DFT results

Task: estimate the r2SCAN result for Mn2Pd5As (Pbam).
Answer: total magnetic moment per atom 0.00 Bohr magnetons per atom

Task: estimate the r2SCAN result for CaMnP2Rh (I-4m2).
Answer: total magnetic moment per atom 0.00 Bohr magnetons per atom